DFT results

With r2SCAN, we obtain for orthorhombic CuF6FrTl in Imma, #74 a mh* (∥ c) of 1.8 m₀ and a hole eff. mass (b direction) of 2.6 m₀.
Calculations on monoclinic C18H18Cl2N2 in P2_1/c, #14 with r2SCAN+rVV10 shifted to the HSE06 gap yield a static refractive index n(0) of 1.81, an electronic contribution to the dielectric constant of 3.27, an index of refraction at 589 nm of 1.87, a Δn (long-wavelength limit) of 0.403, a double refraction for 589 nm light of 0.481 and an Abbe value of 15.
With r2SCAN+U, we obtain for tetragonal CrGeO6V in P4_2nm, #102 a net spin moment of 0.00 μB/atom.
Calculations on tetragonal InNi14V in P4/mmm, #123 with r2SCAN yield a mean atomic volume of 11.2 Å³/atom.
With r2SCAN, we obtain for monoclinic Co3Nb2Pt2 in C2/m, #12 a Drude plasma energy ħΩ_p of 3.28 eV, an rms electron group velocity at EF of 3.02 ×10⁵ m/s, a bulk resistivity × electron mean free path of 15.5 ×10⁻¹⁶ Ω m², a lowest Drude plasma frequency of 2.60 eV, a maximum plasma energy ħω_p of 3.90 eV and a resistivity scaling figure of merit ρλ for the best axis of 11.2 ×10⁻¹⁶ Ω m².
With HSE06, we obtain for Tl3Bi3PaSe8 in R-3m a computed bandgap of 1.05 eV.
With r2SCAN, we obtain for tetragonal EuLiPS4 in I4_1/acd, #142 an electron effective mass in the ab plane of 1.5 m₀ and a me* along c of 4.2 m₀.
With r2SCAN, we obtain for trigonal Fe2Zn in P-3m1, #164 an imaginary part of the interband dielectric function at 3 eV of 13 and an imaginary part of the interband dielectric function at 5 eV of 5.6.
Calculations on SrMg10Ag2 in Fmmm with r2SCAN yield a ΔEf of -0.09 eV/atom.
Calculations on orthorhombic AsBaH2Sc in Cmcm, #63 with r2SCAN yield a magnitude of the Sc quadrupole coupling constant of 6.74 MHz, a highest Sc NQR frequency of 1.44 MHz, an electric field gradient (EFG) Vzz at arsenic nuclei of 2.72 ×10²¹ V/m², a quadrupole asymmetry parameter for arsenic of 0.27, a magnitude of the As quadrupole coupling constant of 20.4 MHz and a highest As NQR frequency of 10.3 MHz.
With HSE06, we obtain for BaAuScTe3 in Pnma a computed minimum direct energy gap of 0.87 eV, a computed band gap with SOC of 0.73 eV and a computed SOC-corrected minimum direct gap of 0.73 eV.
With r2SCAN, we obtain for K2PuZrS4 in P2/m a plutonium 6d density of states at the Fermi energy per eV per plutonium atom of 0.24, a plutonium 5f density of states at the Fermi energy per eV per plutonium atom of 1.49, a zirconium 4d density of states at the Fermi energy per eV per zirconium atom of 1.05 and a sulfur 3p density of states at the Fermi energy per eV per sulfur atom of 0.055.
With r2SCAN, we obtain for Sc5MgAg4 in P4/mmm a per-atom electron population of the occupied Sc(3d) states of 1.9, a centroid of the occupied Sc 3d PDOS (EF = 0) of -1.55 eV, a per-atom electron population of the occupied Ag(4d) states of 9.7 and a centroid of the occupied Ag 4d PDOS (EF = 0) of -5.35 eV.
Calculations on tetragonal CdCu2Se4Si in I-42m, #121 with r2SCAN shifted to the HSE06 gap yield an ordinary-ray index of refraction at a wavelength of 589 nm of 2.97 and a refractive index at 589 nm for light polarized along c of 3.05.
Calculations on C6H24F6N2O2Sn in C2/m with r2SCAN+rVV10 yield a mean atomic volume of 8.7 Å³/atom.
Calculations on orthorhombic AcC2NaO6 in Pmc2_1, #26 with r2SCAN yield a hole eff. mass (a direction) of 2.0 m₀, a mh* (∥ c) of 20 m₀ and a hole eff. mass (b direction) of 32 m₀.